First-principles data

When H5NCl2 [Imm2] (at 8 gigapascals) is calculated with HSE06+D3, the computed band gap is 7.70 eV.
When Ca6S5Se [C2/m] (at 2 gigapascals) is calculated with HSE06, the computed band gap is 3.25 eV.
We ran HSE12s on Pt2Co4AlGa5 [I4/mmm] and found that its computed band gap is 0.00 eV.
When W2SSe3 [P-1] is calculated with HSE06, the computed band gap is 0.00 eV.